## wurtzite AlN, C substituting for Al (C$_{Al}$), charge state +1, C_3v symmetry
HSE06 at r2SCAN's lattice results
⟨d(C–N)⟩ over 4 N neighbors of the defect C: 1.567 Å